HSE06 hybrid DFT gives monoclinic RbEu(NH₂)₃ (C2/c) a theoretical bandgap of 0.55 eV.
HSE06 hybrid DFT predicts that monoclinic Ba₂Ti₃Ir₄O₁₈ (P2₁/c) has a theoretical bandgap of 1.50 eV.
HSE06 hybrid DFT gives triclinic C₁₀H₆Cl₂N₂S₂ (P-1) a theoretical bandgap of 3.19 eV.
HSE06 hybrid DFT predicts that filled skutterudite CeRu₄As₁₂ has a theoretical bandgap of 0.00 eV. In experiments on it, the optical gap is 0.1 eV (filled skutterudite, optical).